Al2GaLa2Ge (Amm2, No. 38) by r2SCAN -> a-axis lattice constant 8.979 Å, cell length b 4.312 Å, unit-cell edge length c 7.482 Å, calculated density 5.436 g/cc, average nearest-neighbor distance 2.777 Å, average nearest-neighbor distance around Ge (CN = 3) 2.492 Å